Calculated properties

crystal  system  functional  result
β-trisilicon tetranitride  O_i–H_i complex, defect charge +1, C1 point symmetry  RPBE at r2SCAN's lattice  d(H···N) from the defect H to the closest acceptor it faces 2.018 angstrom; length of the defect's O-H bond 0.989 angstrom
wurtzite aluminium nitride  H_i–B_Al complex, charge +1, Cs symmetry, atom: the defect's H, with 1 N as neighbours  DFT (r2SCAN)  d(H···N) to the closest acceptor that N–H points towards 2.35 angstrom; D···A distance (N–H···N, nearest acceptor faced by the bond) 3.21 angstrom; N–H···N bond angle for the closest acceptor that N–H points towards 143 deg